Computed values

r²SCAN+rVV10 run on CaY2Ge4O12 in P4/nbm finished: shear modulus of elasticity = 59 GPa, modulus of elasticity in tension = 153 GPa
r2SCAN meta-GGA run on Ho₆Cu₁₆Al₇ intermetallic in Fm3̄m finished: energy width of the hyperbolic regime = 0.00 eV, C* = 7, color coordinate L* = 80, a* (CIE 1976 L*a*b*) = 3, b* color value (+ yellow, − blue) = 6, minimum ħω_p over polarizations = 2.33 eV